PtCo2Ni (P3m1), -2.4% uniaxial strain along [1-100]
functional: PW91
mean atomic volume: 12.3 Å3/atom

NiCuAl2 (P4/mmm), +2.4% biaxial strain in the (001) plane
functional: DFT-PBEsol
mean atomic volume: 12.4 Å3/atom

TaV2MoCN3 (P3m1)
functional: PET-OMAD-S (machine-learned potential)
mean atomic volume: 9.5 Å3/atom

Co12ZnAl3 (P4/mmm)
functional: PET-OMat-S (machine-learned potential)
mean atomic volume: 11.4 Å3/atom